First-principles data

Within r2SCAN+rVV10, an M-phase (P21/c) ZrO<sub>2</sub> (-101) film with 8 layers of metal ions and vacuum on both sides (ε<sub>∥</sub> = -1.5% (biaxial), no surface passivation) (remark: not checked against measurements) is found to have an average bond length d<sub>avg</sub> of surface O coordinated to 2 metal atoms of 2.02 Å, a mean QTAIM charge of surface O with 2 nearest-neighbour cations of -1.26 e, an average bond length d<sub>avg</sub> of surface O coordinated to 3 metal atoms of 2.12 Å and a mean QTAIM charge of surface O with 3 nearest-neighbour cations of -1.32 e.
Within r2SCAN+rVV10, a free-standing (112) slab of tetragonal (P42/nmc) Hf<sub>0.5</sub>Zr<sub>0.5</sub>O<sub>2</sub> with 8 cation layers (indexing basis (a, b, c) = (3.6, 3.6, 5.2) Å, interleaved Hf and Zr planes, ε<sub>∥</sub> = +3% (biaxial), both faces bare) (remark: not checked against measurements; it may have no barrier to the lower form; only metastable) is found to have an average bond length d<sub>avg</sub> of surface O coordinated to 2 metal atoms of 1.98 Å, a mean QTAIM charge of surface O with 2 nearest-neighbour cations of -1.24 e, an average bond length d<sub>avg</sub> of surface O coordinated to 3 metal atoms of 2.16 Å and a mean QTAIM charge of surface O with 3 nearest-neighbour cations of -1.34 e.
a free-standing (001) slab of tetragonal (P42/nmc) HfO<sub>2</sub> with 2 cation layers (orientation given for a 3.6 × 3.6 × 5.2 Å bulk cell, uncapped, in-plane lattice optimized within the film's symmetry, areas referred to the as-cut film) was studied in r2SCAN+rVV10 (remark: not checked against measurements; keeps its phase only while its symmetry is held), where its average bond length d<sub>avg</sub> of surface O coordinated to 2 metal atoms equals 1.95 Å, its mean QTAIM charge of surface O with 2 nearest-neighbour cations equals -1.22 e, its average bond length d<sub>avg</sub> of surface O coordinated to 4 metal atoms equals 2.21 Å and its mean QTAIM charge of surface O with 4 nearest-neighbour cations equals -1.37 e.